Co6Ge2Si (P-62m) by PET-OMat-S (machine-learned potential) => formation energy from the elements -0.20 eV/atom
Y₃Si₂ (P4/mbm), neutral Si vacancy defect, simulation box of 30 atoms by r2SCAN+rVV10 => density of states within about 0.4 eV of the Fermi energy 0.794 states/eV per atom